Computed values

According to PBEsol, Al substituting for Si in BeSiSb2 (space group I-42d) (1 in 8) has a substitution energy of -0.16 eV.
According to r2SCAN, Hf substituting for Ti in TiRhCu2 (space group I4/mmm) (1 in 9) has a substitution energy of -0.25 eV.
At the PET-MAD-S 1.6 (machine-learned potential) level, germanium at the gallium position (Ge_Ga) in indium gallium aluminum arsenide (In₂GaAl₃As₆) (space group P1) (sublattice concentration 1/4) shows a substitution energy of 0.92 eV.
At the rVV10 level, Sb substituting for Sn (site 1 of 3) in Sn5Te6 (space group C2/m) (1 in 15) shows a substitution energy of 0.25 eV.
At the MS0 level, cadmium at the indium position (Cd_In) in intermetallic Au₆In (space group P4/mmm) (sublattice concentration 1/4) (remark: doubtful: it includes the strain energy of another functional's geometry) shows a substitution energy of 0.03 eV.
According to r2SCAN, Sn substituting for Ta (16-fold site) in Ta3Nb3Co7 (space group R3m) (1 in 12) has a substitution energy of 0.36 eV.
According to r2SCAN, Cu substituting for Hg in HgZnSe2 (space group I-42d) (1 in 10) has a substitution energy of 0.60 eV.
According to PBEsol, sodium at the palladium position (Na_Pd) in intermetallic PdAl (space group P2₁3) (sublattice concentration 1/16) (remark: doubtful) has a substitution energy of 3.02 eV.
According to r²SCAN-L, iron at the boron position (Fe_B) in zinc-blende boron monophosphide (sublattice concentration 1/27) (remark: doubtful: it includes the strain energy of another functional's geometry) has a substitution energy of 2.73 eV.
According to LDA, N substituting for O in a sheet of H2P2ZrO6 (1 in 18) (remark: doubtful: it includes the strain energy of another functional's geometry) has a substitution energy of 5.09 eV.
At the MS1 level, Al substituting for In (next to 4 Po) in AgIn2Po3At (space group P1) (1 in 8) (remark: doubtful: it includes the strain energy of another functional's geometry) shows a substitution energy of -0.08 eV.
At the LDA level, bismuth at the selenium position (Bi_Se) (site 3 of 4) in Hf₅S₄Se₄Te₂ (space group Cm) (sublattice concentration 1/8) (remark: doubtful: it includes the strain energy of another functional's geometry) shows a substitution energy of 2.61 eV.
According to optB86b-vdW, arsenic at the silicon position (As_Si) in titanium palladium silicide (TiPdSi) (space group Pnma) (sublattice concentration 1/16) (remark: doubtful: it includes the strain energy of another functional's geometry) has a substitution energy of 0.19 eV.
At the HSE06 level, hafnium at the tantalum position (Hf_Ta) in tantalum aluminum carbide (Ta₃Al₂C) (space group P4₁32) (sublattice concentration 1/12) (remark: doubtful: it includes the strain energy of another functional's geometry) shows a substitution energy of -0.13 eV.
At the rev-vdW-DF2 level, yttrium at the hafnium position (Y_Hf) in Hf₂TiSe₄Te₂ (space group C2/m) (sublattice concentration 1/6) (remark: doubtful: it includes the strain energy of another functional's geometry) shows a substitution energy of -0.41 eV.
At the optB88-vdW level, Ta substituting for Y (13-fold site) in Y6Co2Zn (space group Immm) (1 in 24) (remark: doubtful: it includes the strain energy of another functional's geometry) shows a substitution energy of 1.09 eV.
According to MACE-MPA-0 (machine-learned potential), sodium at the niobium position (Na_Nb) in L21 NbCo₂Al (sublattice concentration 1/8) has a substitution energy of 1.81 eV.
According to HSE06, beryllium at the iridium position (Be_Ir) in rutile-type iridium(IV) oxide (sublattice concentration 1/8) has a substitution energy of -1.71 eV.
According to PBEsol, vanadium at the titanium position in hafnium zirconium titanium oxide (Hf₂ZrTiO₈) (space group P-42m) (sublattice concentration 1/4) has a substitution energy of 2.59 eV.
According to PBEsol, Mg substituting for Pb in Th5Pb3 (space group P63/mcm) (1 in 12) has a substitution energy of 1.70 eV.
At the r²SCAN-L level, Ta substituting for Sn in Ti3Sn (space group Pm-3m) (1 in 8) (remark: doubtful: it includes the strain energy of another functional's geometry) shows a substitution energy of 1.00 eV.
At the r²SCAN+D3(BJ) level, antimony at the bismuth position (Sb_Bi) in GeBiTe₃ (space group P-31m) (sublattice concentration 1/6) shows a substitution energy of 0.44 eV.
At the PET-OMat-S (machine-learned potential) level, gold at the platinum position (Au_Pt) in platinum dinitride (space group Pa-3) (sublattice concentration 1/8) shows a substitution energy of 2.32 eV.
At the PET-OMAD-S (machine-learned potential) level, vanadium at the tungsten position in B2 WMo (sublattice concentration 1/16) shows a substitution energy of -0.42 eV.